1. clean Rh(111) surface, Ta atom (in Cl4Ta; bonded to 4 Cl, and to 3 Rh of the surface) of the adsorbed product of the step TaCl5 → TaCl4* + Cl*, surface concentration Γ = 1.01 nm⁻²: r2SCAN+rVV10 (remark: the product may have lower forms) minimum Ta–Cl bond length 2.31 Å, distance from Ta to its farthest bonded Cl neighbor 2.45 Å, minimum adsorbate–substrate bond length d(Ta–Rh) 2.33 Å, d_max(Ta–Rh) to the surface 3.04 Å, height z (z = 0 at the top heavy atom of the adsorbate-free surface) 2.2 Å